Calculated properties

Task: estimate the r2SCAN+rVV10 result for a full inhibitor layer of acetic acid (bound by AcOH + OH* → C2H3O2* + H2O) on amorphous SiO2 with 4.1 OH/nm² (supercell area 1.45 nm², surface density 3.4 molecules per nm²) (remark: one patch of a glass that a learned potential made; the slab has a lower form).
Answer: mean surface-adsorbate O-Si bond length 1.65 angstrom, Bader charge of the largest adsorbed moiety of a molecule, averaged over the molecules -0.83 e and change in the cell's dipole moment from the uninhibited surface (positive if its positive end points outward) 0.46 e Å